Computed values

When In$_2$Al$_5$P$_5$Sb$_2$ [No. 160] (uniaxially strained by -3% along [11$\bar{2}$0]) is calculated with HSE, the calculated E$_g$ is 0.53 eV. When Pd$_4$Zn$_5$ [No. 139] is calculated with r²SCAN, the V/N is 14.3 Å³ per atom. We ran r²SCAN on Gd$_2$Rh$_3$Al [No. 166] (at a pressure of 7.5 GPa) and found that its DOS near E$_F$ (about ±0.2 eV) is 0.407 states/eV per atom, its spin polarization ratio near the Fermi energy is 11.63 % and its largest single-site spin moment (m$_{max}$) is 7.114 μB. When ordered MgS$_{0.25}$Se$_{0.75}$ [No. 38] (+3.6% biaxial strain parallel to (001), zero out-of-plane strain) is calculated with r²SCAN, the effective mass of electrons is 0.23 m0. We ran HSE on Li$_3$NbS$_2$Se$_2$ [No. 35] ((100)-plane biaxial strain: +1.6%) and found that its calculated E$_g$ is 3.43 eV. When MgCd2HgS4 [I-42m] (+1.6% uniaxial strain along [100], other dimensions held) is calculated with r²SCAN, the hole conductivity effective mass (directional harmonic mean) is 0.476 m0, the median photon energy of the optical transitions is 6.013 eV, the total energy per atom referenced to zero strain is 1.206 meV/atom and the uniaxial stress (+ tensile, − compressive) is 1.148 GPa. When Sc$_3$O$_4$At [No. 123] is calculated with HSE, the E$_{form}$ is -3.20 eV/atom. When B2 MgY [No. 221] is calculated with PET-OMat-S (machine-learned potential) (remark: without LO-TO splitting), the ω$_{max}$(Γ) is 220 cm⁻¹. When ordered Al$_{0.8}$Ga$_{0.2}$N [No. 82] is calculated with GGA-PBEsol, the V/N is 10.7 Å³ per atom. When BeCd$_6$S$_7$ [No. 146] is calculated with PET-OMAD-S+D3(BJ) (machine-learned potential), the bulk modulus is 68 GPa. When Ba$_6$Zn$_2$CdIn$_3$ [No. 71] is calculated with PET-OMat-S (machine-learned potential), the bulk modulus is 23 GPa. We ran DFT-LDA on Ru$_2$Nb$_2$C$_3$ [No. 12] ((010)-plane biaxial strain: +2%) and found that its DOS near E$_F$ (about ±0.2 eV) is 0.410 states/eV per atom. We ran r2SCAN+rVV10 on C$_6$H$_6$BrN [No. 11] (at a pressure of 1.5 GPa) and found that its calculated smallest direct gap is 3.933 eV. We ran WC on MgLi$_2$SnS$_4$ [No. 121] and found that its calculated smallest direct gap is 2.078 eV. When C$_{14}$H$_{18}$Br$_2$At$_2$N$_2$ [No. 2] (at a pressure of 4.5 GPa) is calculated with r²SCAN, the longest C bond length in the first coordination shell is 1.479 Å and the volumetric strain is -24.39 %. We ran GGA-PBEsol on TaNb$_5$Co$_4$Ni$_2$ [No. 44] and found that its calculated E$_g$ is 0.00 eV. We ran r²SCAN on CaTiN2O8 [P-3] (remark: doubtful: two programs disagree under PBEsol) and found that its effective mass of electrons is 5.15 m0. We ran r2SCAN+SOC on Rh [No. 229] (remark: doubtful) and found that its total magnetic moment per atom is 0.76 μB/atom. We ran HSE06+BSE on PbBF$_5$ [No. 31] (cell parameters taken from BaBF$_5$) and found that its binding energy of the lowest zero-momentum exciton is 1.643 eV, its excitation energy of the lowest-lying bright excitonic state is 5.384 eV, its absorption edge at α = 10 μm⁻¹ is 5.187 eV, its spectral reflectance at 589 nm is 7.416 % and its real refractive index (589 nm) is 1.748. We ran GGA-PBEsol on FeSeO [P21/c] (-1.2% biaxial strain in the (100) plane) and found that its V/N is 11.4 Å³ per atom. We ran HSE06+D3 on BiSeBr [No. 11] (cell parameters taken from BiSeI) and found that its calculated E$_g$ is 1.91 eV. When unstrained BiSeBr (Pnma) is measured, the optical gap is 1.5 eV (light polarised E parallel to c). When O3-NaCoO$_2$ [No. 166] (uniaxially strained by +0.5% along [1$\bar{1}$00]) is calculated with GGA-PBEsol, the lattice parameter a is 2.900 Å, the unit-cell parameter c is 15.36 Å, the theoretical density is 5.087 g/cm³, the average nearest-neighbor distance ⟨d$_{NN}$⟩ is 2.023 Å, the shortest Co–neighbor distance in the first coordination shell is 1.925 Å and the longest Co bond length in the first coordination shell is 1.930 Å. Experimentally, unstrained NaCoO2 (rhombohedral, ABCABC oxygen packing, R-3m) has a = 2.88, c = 15.58 Å (powder). We ran GGA-PBEsol on K4Na2PBi [P-6m2] and found that its C$_{44}$ is 8.39 GPa, its Poisson's ratio ν$_H$ in the Hill approximation is 0.255, its polycrystalline longitudinal sound velocity is 3.253 km s⁻¹, its S-wave velocity of the polycrystalline material is 1.866 km s⁻¹ and its Debye characteristic temperature from elastic data is 190.2 K. We ran PET-OMAD-S+D3(BJ) (machine-learned potential) on V2Se3SH2 [R3m] (remark: doubtful: it relaxed to a cell whose proportions differ from the given one's by over 8%) and found that its G$_{Hill}$ is 43.45 GPa, its isotropic Young's modulus in the Voigt–Reuss–Hill (VRH) scheme is 109.5 GPa, its ω$_{max}$(Γ) of the simulation cell is 1372 cm⁻¹, its relative energy E$_{rel}$ (reference: Pm ordering) is 0.149 meV/atom and its Poisson's ratio ν$_H$ in the Hill approximation is 0.260.